Simulation summary

Crystal & Symmetry & Case & Functional & Strong optical absorption onset E$_{onset}$ at 10 μm⁻¹ [eV] & Reflectivity R(λ = 589 nm) [%] & Real refractive index (589 nm) & Imaginary part of the refractive index at 589 nm & Real refractive index (193 nm) & Imaginary part of the refractive index at 193 nm & measured \\
\hline
Sc2AlNbO7 & C2/m & C2/m order with 0% unlike pairs & r2SCAN meta-GGA & 4.647 & 11.83 & 2.049 & 0.010 & 2.344 & 0.838 & - \\
tetragonal AlKSe$_{2}$ & I4/mcm, no. 140 & - & HSE06 hybrid DFT & 4.747 & 14.03 & 2.197 & 0.000 & 2.580 & 1.556 & - \\
cubic SiC$_{2}$N$_{4}$ & Pn$\bar{3}$m, no. 224 & +1.2% (111) biaxial strain & HSE06 hybrid DFT & 5.769 & 5.391 & 1.605 & 0.000 & 2.386 & 1.280 & - \\
AgNaIn2Te4 & I-42m & - & M06-HF & 6.125 & 11.68 & 2.038 & 0.000 & 2.697 & 0.270 & - \\
tetragonal ordered Cs$_{0.25}$Rb$_{0.25}$K$_{0.5}$SrBi & I4mm, no. 107 & - & DFT (PBEsol) & 1.703 & 36.64 & 3.754 & 1.048 & 0.720 & 1.050 & - \\
monoclinic ordered Hf$_{2}$Zr$_{0.5}$Ti$_{0.5}$N$_{2}$O$_{3}$ & Cm, no. 8 & pressurized to 4 GPa & M06-2X & 6.794 & 11.52 & 2.027 & 0.000 & 2.495 & 0.000 & - \\
AgAlGeS4 & I-4 & +2% uniaxial strain along [001] & TASK & 3.300 & 16.51 & 2.369 & 0.000 & 2.643 & 1.386 & - \\
rhombohedral SnCdO$_{3}$ & R$\bar{3}$c, no. 167 & +1% (0001) biaxial strain & r2SCAN meta-GGA & 3.259 & 15.41 & 2.287 & 0.097 & 2.257 & 0.787 & - \\
tetragonal Bi$_{2}$CuLiO$_{2}$S$_{2}$ & P$\bar{4}$m2, no. 115 & - & N12-SX & 3.052 & 27.33 & 3.186 & 0.122 & 2.600 & 1.850 & - \\
titanite-type CaGe2O5 & C2/c & at 8 GPa & DFT (PBEsol) & 4.718 & 11.60 & 2.033 & 0.000 & 2.381 & 0.492 & - \\
trigonal ordered Hg$_{0.125}$Mg$_{0.875}$S$_{0.75}$Se$_{0.25}$ & P3m1, no. 156 & - & DFT (PBEsol) & 3.426 & 17.02 & 2.399 & 0.109 & 2.203 & 1.488 & - \\
BiSeBr & P3m1 & - & r2SCAN+D3(BJ) & 2.581 & 31.47 & 3.547 & 0.170 & 0.616 & 1.681 & - \\
orthorhombic BiCu$_{2}$LaO$_{2}$S$_{2}$ & Cmm2, no. 35 & - & M05 & 3.794 & 20.67 & 2.667 & 0.000 & 2.699 & 1.071 & - \\
TlI-type SnS & - & +1.6% [010] uniaxial strain & HSE06 hybrid DFT & 1.803 & 46.00 & 4.955 & 1.115 & 1.420 & 2.040 & unstrained SnS (orthorhombic): refractive index 3.6 (single crystal, infrared, extrapolated to zero wavelength, excluding lattice and free-carrier parts, infrared reflection) \\
hexagonal ordered Cs$_{0.5}$Rb$_{0.5}$LaO$_{2}$ & P$\bar{6}$m2, no. 187 & -3% [1$\bar{1}$00] uniaxial strain & DD-RSH-CAM & 6.653 & 8.730 & 1.839 & 0.000 & 2.264 & 0.100 & - \\
orthorhombic SnO & Pca2$_{1}$, no. 29 & +3% [100] uniaxial strain & DSH & 3.619 & 19.08 & 2.551 & 0.000 & 1.689 & 1.383 & unstrained SnO (P4/nmm): refractive index 2.78 (at 589 nm) \\